Simulation summary

PBEsol predicts that the (010) surface plane of orthorhombic LiGeB6 (No. 64) has a surface energy of 2.13 J/m². r2SCAN gives tetragonal ZrW4Zn (No. 129) a shear modulus of 93 GPa and a Young's modulus of 240 GPa. r2SCAN gives interstitial N (N_i) in orthorhombic SrCa2Ga2Si2 (No. 71) a change of the cell's net moment with one N atom added of 0.00 μB. r²SCAN+rVV10 gives rhombohedral BeReON2H (No. 160) a formation energy of -1.17 eV per atom. r2SCAN gives the (100) surface of Sr(NO3)2 (Pa-3) a surface energy of 0.28 J/m². the study of a defect (r²SCAN, against HSE06's band edges, with one trapped carrier's self-interaction removed) gives interstitial Cu (Cu_i) in orthorhombic AlSiCN (No. 31) a defect's formation energy in mid-gap, under the growth that favours it of 5.19 eV and a mid-gap cost of interstitial Cu from its element of 5.19 eV. r2SCAN gives rhombohedral Ni2Pd5Al8 (No. 166) a volume of 14.1 Å³ per atom. r2SCAN gives the (001) surface plane of tetragonal Ta4C5 (No. 87) a work function of 4.60 eV. r2SCAN gives trigonal Zr20Sb12N3Te (No. 162) a calculated band gap of 0.00 eV. r2SCAN predicts that tetragonal Li2SrGeS4 (No. 121) has a formation energy of -1.44 eV per atom. r2SCAN gives the (114) surface plane of tetragonal Mn3Co4Al (No. 139) a work function of 4.52 eV. r2SCAN gives monoclinic RbCa2Th2Ti4VO16 (No. 15) a largest atomic moment of 1.30 μB, a magnetisation of 0.00 T and a lead of parallel spins over the best other order of -16 meV per magnetic atom.